Simulation summary

Formula & Symmetry & Theory & Remark & E_form [eV per atom] \\
\hline
lutetium indium gallium nitride (LuInGa₂N₄) & P3m1, No. 156 & PET-OMat-S (machine-learned potential) & - & -0.57 \\
MgCdSSe & Pmm2, No. 25 & r2SCAN & - & -1.16 \\
RbSnSe₂F & P2₁/m, No. 11 & r2SCAN & - & -1.46 \\
Sn2ZrS4Te2 & P3m1 & vdW-DF3-opt2 & - & -0.68 \\
HfRuCoAl & F-43m & HSE06 & - & -0.73 \\
copper indium aluminum oxide (Cu₂InAlO₄) & C2/m, No. 12 & LDA & doubtful: it includes the strain energy of another functional's geometry & -1.80 \\
Li₅PS & P4/mmm, No. 123 & PBEsol & - & -0.95 \\
Ba₂Ca₂ZnCdS₆ & Amm2, No. 38 & PBEsol & - & -1.68 \\